Simulation summary

- YGaS₃ [Ama2], interstitial S (Sᵢ): r2SCAN+rVV10 with HSE06 band edges (remark: further charges may be stable) (0/2-) level relative to the valence band maximum 2.02 eV, (0/2-) level's depth below the conduction band minimum 0.83 eV